Calculated properties

Compound  Space group  Functional  Remark  Result
orthorhombic LaMgCo<sub>2</sub>  Pmma  DFT (PBEsol)  the magnetic order is undecided  largest local moment 1.31 Bohr magnetons; magnetization 0.32 T; spin polarization ratio at the Fermi energy (absolute value) 36 %; energy change from FM to the most stable non-FM ordering 0.0 meV per magnetic atom
orthorhombic Ba<sub>2</sub>La<sub>2</sub>NiAs<sub>4</sub>  Ibam  DFT (r2SCAN)  -  largest local moment 0.47 Bohr magnetons; magnetization 0.00 T; spin polarization ratio at the Fermi energy (absolute value) 0.00 %; energy change from FM to the most stable non-FM ordering -10 meV per magnetic atom
monoclinic Ti<sub>2</sub>Si<sub>2</sub>O<sub>7</sub>  C2/c  r2SCAN+U  -  largest local moment 0.71 Bohr magnetons; magnetization 0.00 T; energy change from FM to the most stable non-FM ordering -3 meV per magnetic atom
orthorhombic BaFeTe<sub>3</sub>  Aea2  r2SCAN+rVV10  -  largest local moment 3.21 Bohr magnetons; magnetization 0.00 T; energy change from FM to the most stable non-FM ordering -71 meV per magnetic atom
monoclinic Ca<sub>2</sub>Gd<sub>2</sub>O<sub>5</sub>  C2/m  DFT (r2SCAN)  the magnetic order is undecided  largest local moment 6.86 Bohr magnetons; magnetization 0.00 T; energy change from FM to the most stable non-FM ordering -2 meV per magnetic atom
hexagonal YFe<sub>3</sub>Ir<sub>2</sub>  P6/mmm  DFT (r2SCAN)  -  largest local moment 3.15 Bohr magnetons; magnetization 0.00 T; spin polarization ratio at the Fermi energy (absolute value) 0.00 %; energy change from FM to the most stable non-FM ordering -24 meV per magnetic atom
monoclinic LiCuMn<sub>2</sub>O<sub>4</sub>  C2/m  r2SCAN+U  -  largest local moment 3.33 Bohr magnetons; magnetization 0.00 T; energy change from FM to the most stable non-FM ordering -40 meV per magnetic atom
YTh2MnC3  P4/mmm  DFT (r2SCAN)  the magnetic order is undecided  largest local moment 3.02 Bohr magnetons; magnetization 0.00 T; spin polarization ratio at the Fermi energy (absolute value) 0.00 %; energy change from FM to the most stable non-FM ordering -1 meV per magnetic atom
tetragonal La<sub>2</sub>AuGe<sub>2</sub>  I4<sub>1</sub>/amd  DFT (r2SCAN)  -  largest local moment 0.06 Bohr magnetons; magnetization 0.00 T; spin polarization ratio at the Fermi energy (absolute value) 3 %; energy change from FM to the most stable non-FM ordering 6.3 meV per magnetic atom
orthorhombic Mn<sub>3</sub>In<sub>2</sub>Al<sub>4</sub>Te<sub>7</sub>Se<sub>5</sub>  Pmm2  r2SCAN+rVV10  -  largest local moment 4.29 Bohr magnetons; magnetization 0.00 T; energy change from FM to the most stable non-FM ordering -93.7 meV per magnetic atom
triclinic BiNbO<sub>5</sub>  P-1  r2SCAN+rVV10  -  largest local moment 0.58 Bohr magnetons; magnetization 0.02 T; energy change from FM to the most stable non-FM ordering -9 meV per magnetic atom
Co2Rh3Be2Al2  I4/mmm  DFT (r2SCAN)  -  largest local moment 1.95 Bohr magnetons; magnetization 0.00 T; spin polarization ratio at the Fermi energy (absolute value) 0.00 %; energy change from FM to the most stable non-FM ordering -4.2 meV per magnetic atom
Co2Ni4B  P2/c  DFT (r2SCAN)  the magnetic order is undecided  largest local moment 2.01 Bohr magnetons; magnetization 0.85 T; spin polarization ratio at the Fermi energy (absolute value) 54 %; energy change from FM to the most stable non-FM ordering 0.0 meV per magnetic atom
NaSr8Ta3O15  P63/m  DFT (r2SCAN)  the magnetic order is undecided  largest local moment 0.03 Bohr magnetons; magnetization 0.05 T
Ni3GeS5  R-3m  r2SCAN+rVV10  the magnetic order is undecided  largest local moment 1.42 Bohr magnetons; magnetization 0.08 T
Ba4ZnScOsMoO12  Pmmn  r2SCAN+U+rVV10  -  largest local moment 1.29 Bohr magnetons; magnetization 0.00 T; energy change from FM to the most stable non-FM ordering -48 meV per magnetic atom
rhombohedral Ti<sub>5</sub>O<sub>8</sub>  R3  r2SCAN+U  the magnetic order is undecided  largest local moment 0.65 Bohr magnetons; energy change from FM to the most stable non-FM ordering -12 meV per magnetic atom
hexagonal Mn<sub>2</sub>AlC  P6<sub>3</sub>/mmc  DFT (r2SCAN)  -  largest local moment 2.34 Bohr magnetons; magnetization 0.00 T; spin polarization ratio at the Fermi energy (absolute value) 0.00 %; energy change from FM to the most stable non-FM ordering -31 meV per magnetic atom
tetragonal CuCdO<sub>2</sub>  I4<sub>1</sub>/amd  DFT (r2SCAN)  -  largest local moment 0.61 Bohr magnetons; magnetization 0.00 T; energy change from FM to the most stable non-FM ordering -30 meV per magnetic atom
orthorhombic Ti<sub>6</sub>MnGe  Cmc2<sub>1</sub>  DFT (r2SCAN)  -  largest local moment 3.09 Bohr magnetons; magnetization 0.00 T; spin polarization ratio at the Fermi energy (absolute value) 0.00 %; energy change from FM to the most stable non-FM ordering -16 meV per magnetic atom
V3In2Sn5  C2/m  DFT (r2SCAN)  the magnetic order is undecided  largest local moment 1.71 Bohr magnetons; magnetization 0.05 T; spin polarization ratio at the Fermi energy (absolute value) 7 %; energy change from FM to the most stable non-FM ordering -68 meV per magnetic atom
Nb2FeB2  P4/mbm  DFT (r2SCAN)  -  largest local moment 2.34 Bohr magnetons; magnetization 0.00 T; spin polarization ratio at the Fermi energy (absolute value) 0.00 %; energy change from FM to the most stable non-FM ordering -50 meV per magnetic atom
tetragonal Ag<sub>2</sub>CrSi  P4/nmm  DFT (r2SCAN)  -  largest local moment 3.09 Bohr magnetons; magnetization 0.00 T; spin polarization ratio at the Fermi energy (absolute value) 0.00 %
orthorhombic Mo<sub>2</sub>CoNi<sub>3</sub>Si<sub>3</sub>  Pnma  DFT (r2SCAN)  the magnetic order is undecided  largest local moment 1.63 Bohr magnetons; magnetization 0.19 T; spin polarization ratio at the Fermi energy (absolute value) 22 %; energy change from FM to the most stable non-FM ordering 3.4 meV per magnetic atom
tetragonal La<sub>3</sub>Cr<sub>2</sub>N<sub>6</sub>  I4/mmm  DFT (r2SCAN)  -  largest local moment 1.22 Bohr magnetons; magnetization 0.00 T; spin polarization ratio at the Fermi energy (absolute value) 0.00 %; energy change from FM to the most stable non-FM ordering -7 meV per magnetic atom
CoNiIr3In2  P1  DFT (r2SCAN)  the magnetic order is undecided  largest local moment 2.11 Bohr magnetons; magnetization 0.33 T; spin polarization ratio at the Fermi energy (absolute value) 20 %; energy change from FM to the most stable non-FM ordering 0.0 meV per magnetic atom
orthorhombic Cr<sub>2</sub>NbO<sub>6</sub>  Pbcn  r2SCAN+U  -  largest local moment 2.13 Bohr magnetons; magnetization 0.63 T; spin polarization ratio at the Fermi energy (absolute value) 100 %; energy change from FM to the most stable non-FM ordering 4 meV per magnetic atom
tetragonal Gd<sub>2</sub>TaO<sub>5</sub>  P4<sub>2</sub>/m  DFT (r2SCAN)  the magnetic order is undecided  largest local moment 6.84 Bohr magnetons; magnetization 0.00 T; energy change from FM to the most stable non-FM ordering -2 meV per magnetic atom
cubic V<sub>4</sub>MnFe<sub>3</sub>  Im-3m  DFT (r2SCAN)  -  largest local moment 2.87 Bohr magnetons; magnetization 0.28 T; spin polarization ratio at the Fermi energy (absolute value) 39 %
orthorhombic Ba<sub>2</sub>Tc<sub>3</sub>O<sub>8</sub>  Cmmm  hybrid DFT (HSE06)  -  largest local moment 1.56 Bohr magnetons; magnetization 0.00 T
NpPd2Sb  Cm  r2SCAN+rVV10  -  largest local moment 3.72 Bohr magnetons; magnetization 0.00 T; spin polarization ratio at the Fermi energy (absolute value) 0.00 %; energy change from FM to the most stable non-FM ordering -39.4 meV per magnetic atom
tetragonal TaMo<sub>2</sub>O<sub>6</sub>  P-42<sub>1</sub>m  r2SCAN+U  the magnetic order is undecided  largest local moment 1.66 Bohr magnetons; magnetization 0.00 T; energy change from FM to the most stable non-FM ordering -2 meV per magnetic atom